DFT results

CuSiP2 [I-42d] (-1.2% uniaxial strain along [100]) was studied in DFT (r2SCAN), where its lattice parameter c equals 10.24 Å, its ρ_calc equals 3.606 g cm⁻³, its mean nearest-neighbour distance equals 2.255 Å, its smallest first-neighbour distance of silicon equals 2.256 Å, its distance from Si to its farthest first-shell neighbor equals 2.260 Å and its mean lateral strain ε_lat equals 0.579 %.